Computed values

Q: What does HSE06 give for a tin-on-silicon substitution in beta-silicon nitride (most stable geometry for each charge state) (remark: not checked against measurements)?
A: The defect level E(0/-2) − Ev, hydrostatic strain with ΔV/V₀ = -1.5% is 4.238 eV, the defect level E(0/-2) − Ev, hydrostatic strain with ΔV/V₀ = +1.5% is 4.272 eV, the CTL (0/-2) referenced to the valence band edge, -2% in-plane biaxial strain on (001) is 4.299 eV, the CTL (0/-2) referenced to the valence band edge, +2% in-plane biaxial strain on (001) is 4.158 eV, the thermodynamic transition level (0/-2) relative to the valence band maximum, uniaxial stress along [100] giving -1% strain, energetically preferred orientation is 4.215 eV and the thermodynamic transition level (0/-2) relative to the valence band maximum, uniaxial stress along [100] giving +1% strain, energetically preferred orientation is 4.192 eV.

Q: What does HSE06 give for an aluminum-on-germanium substitution in rutile germanium dioxide (most stable geometry for each charge state) (remark: the supercell may bias an open shell's anisotropy; not checked against measurements)?
A: The defect level E(0/-1) − Ev, hydrostatic strain with ΔV/V₀ = -1.5% is 0.226 eV, the defect level E(0/-1) − Ev, hydrostatic strain with ΔV/V₀ = +1.5% is 0.260 eV, the CTL (0/-1) referenced to the valence band edge, -2% in-plane biaxial strain on (001) is 0.222 eV, the CTL (0/-1) referenced to the valence band edge, +2% in-plane biaxial strain on (001) is 0.284 eV, the defect level E(0/-1) − Ev, uniaxially stressed along [100] to -1% strain is 0.246 eV and the defect level E(0/-1) − Ev, uniaxially stressed along [100] to +1% strain is 0.253 eV.

Q: What does HSE06 give for a titanium-on-indium substitution adjacent to interstitial oxygen in bixbyite indium oxide (most stable geometry for each charge state) (remark: not checked against measurements)?
A: The defect level E(+1/-1) − Ev, hydrostatic strain with ΔV/V₀ = -1.5% is 2.224 eV, the defect level E(+1/-1) − Ev, hydrostatic strain with ΔV/V₀ = +1.5% is 2.161 eV, the defect level (+1/-1) above Ev with -2% biaxial strain in the (001) plane, in the energetically preferred orientation is 2.217 eV, the defect level (+1/-1) above Ev with +2% biaxial strain in the (001) plane, in the energetically preferred orientation is 2.114 eV, the thermodynamic transition level (+1/-1) relative to the valence band maximum, uniaxial stress along [110] giving -1% strain, energetically preferred orientation is 2.175 eV and the thermodynamic transition level (+1/-1) relative to the valence band maximum, uniaxial stress along [110] giving +1% strain, energetically preferred orientation is 2.167 eV.

Task: estimate the HSE06 result for an interstitial platinum atom in 4H-silicon carbide (most stable geometry for each charge state) (remark: not checked against measurements).
Answer: defect level E(+2/+1) − Ev, hydrostatic strain with ΔV/V₀ = -1.5% 0.719 eV, defect level E(+2/+1) − Ev, hydrostatic strain with ΔV/V₀ = +1.5% 0.709 eV, CTL (+2/+1) referenced to the valence band edge, -2% in-plane biaxial strain on (001) 0.799 eV, CTL (+2/+1) referenced to the valence band edge, +2% in-plane biaxial strain on (001) 0.484 eV, thermodynamic transition level (+2/+1) relative to the valence band maximum, uniaxial stress along [100] giving -1% strain, energetically preferred orientation 0.637 eV and thermodynamic transition level (+2/+1) relative to the valence band maximum, uniaxial stress along [100] giving +1% strain, energetically preferred orientation 0.634 eV